Computed values

[MACE-MPA-0 (machine-learned potential)] chalcopyrite As2CdSi: volume = 24.8 Å³ per atom
[PBEsol+U] MnSiO3 (space group R-3), -0.8% biaxial strain in the (0001) plane: largest spin moment on one atom = 4.592 μB
[WC] Ag2PbS2Se2Ti (space group C2, No. 5) (remark: doubtful: it includes the strain energy of another functional's geometry): formation energy = -0.52 eV per atom
[MACE-MPA-0 (machine-learned potential)] Al3Cu3Hf3IrNi2 (space group Imm2, No. 44): bulk modulus = 159 GPa
[DFT-PBEsol] AuBrCs2 (space group Fm-3m, No. 225): mean electron effective mass = 0.37 electron masses
[rVV10] TaS2 (space group R-3m), -2.4% uniaxial strain along [1-100], other dimensions held: lowest optical phonon at the zone centre (negative if imaginary) = 207.7 cm⁻¹
[HSE12s] LuIr (space group P63/mmc), -2.4% uniaxial strain along [0001]: density of states within about 0.2 eV of the Fermi level = 0.567 states/eV per atom, mean Fermi velocity = 3.649 10⁵ m/s, uniaxial stress, positive in tension = -2.197 GPa
[DFT-PBEsol] K2Li2O4Pb (space group C2/m, No. 12): mean electron effective mass = 0.44 electron masses
[GFN1-xTB (tight binding)] Al4As4GaP (space group Imm2, No. 44), at a pressure of 1.5 GPa: volume = 21.5 Å³ per atom
[DFT-PBEsol] TiGeTe (space group P4/nmm), on the lattice of HfGeTe: mean distance to the nearest neighbour = 2.811 Å, mean distance from the Ti site to its 9 nearest neighbours = 2.908 Å
[MACE-MPA-0 (machine-learned potential)] KO2RbZn (space group I4mm, No. 107): shear modulus (Hill average) = 10.61 GPa, Young's modulus (Hill average) = 28.06 GPa, elastic constant C11 = 34.63 GPa, elastic constant C12 = 14.34 GPa, elastic constant C13 = 19.80 GPa, elastic constant C33 = 77.92 GPa
[DFT-HSE06] Al3La2Pt (space group R-3m, No. 166), at a pressure of 0.5 GPa: volume = 21.1 Å³ per atom